First-principles data

Compound	Space group	Case	Functional	Remark	Result
clean InP(001)-(2×4) in the mixed-dimer model	-	neutral N atom on P's site, cell cross-section 2.77 nm² parallel to the surface	rev-vdW-DF2//r²SCAN+rVV10	r2SCAN+rVV10 missed its lab check	segregation energy from the seventh atomic layer to the third atomic layer (negative if favourable) -0.19 eV; segregation energy from the seventh atomic layer to the fifth atomic layer (negative if favourable) -0.13 eV
dissociative electron attachment to gas-phase IrCl(PF3)2 forming PF3⁻ and IrCl(PF3)	-	-	PBE0-D3(BJ)//ωB97X-D3(BJ)	not checked against measurements; includes a large, rough spin-orbit shift	0 K thermochemical limit for the reaction 2.83 eV
the gas-phase dissociative electron attachment e⁻ + Te(CF3)Cl → Te(CF3)⁻ + Cl	-	-	B2GP-PLYP-D3(BJ)//ωB97X-D3(BJ)	not checked against measurements	0 K thermochemical limit for the reaction -0.09 eV
SiO2 on Si0.75Ge0.25(001) strained to Si	-	Si atom (bonded to 4 O at 1.60 to 1.63 Å; 3.1 Å from the defect's centre; 1.4 Å into the amorphous SiO2 from the interface) at interstitial H (charge -1; 3.3 Å into the amorphous SiO2 from the interface) in a stack	r²SCAN ΔSCF on HSE06 geometries	atoms' shifts narrowly missed their lab check; one small model of the interface; the alloy is an ordered stand-in; a bond of the stack has broken; the frozen core made Si's shifts 12% too large in test molecules	Si 2p CLS vs. the same atom with the defect absent -0.31 eV
Bi at the CSL interface of Cu(111) with two graphene layers	-	1 solute per 0.66 nm², 12:13 surface-cell coincidence, twist 16.1°, graphene strain -1.5% and -1.5%	r²SCAN+rVV10	the same calculation in r2SCAN missed its lab check; an idealized interface, with no sites tried inside the graphene	Rice-Wang embrittlement energy per solute atom, signed negative for embrittlers and positive for cohesion enhancers, solute ending up on the Cu fracture surface -0.61 eV; Δ(2γ_int), solute on the Cu fracture surface -0.15 J/m^2
an isolated pair of neutral C and Al atoms	-	lowest electronic state found, head-on collision, by centre-of-mass energy	scalar-relativistic Hartree-Fock	not checked against measurements	apsis of the collision at 1000 eV 0.2811 angstrom; apsis of the collision at 3000 eV 0.1539 angstrom
Au (gold)	Fm-3m	off-center substitutional O at the Au site	r²SCAN + defect scattering theory	-	residual resistivity per atomic percent in the dilute limit 7.78 μΩ cm per at.%
PH3 adsorbed on Mo/N-terminated β-Mo2N(001)	-	-	detailed balance with unit sticking on r²SCAN+rVV10//rev-vdW-DF2	the same calculation in rev-vdW-DF2 missed its lab check on binding energies	log10 of the rate constant for desorption in s⁻¹ at 200 °C 1.6; log10 of the rate constant for desorption in s⁻¹ at 300 °C 3.9; log10 of the rate constant for desorption in s⁻¹ at 400 °C 5.6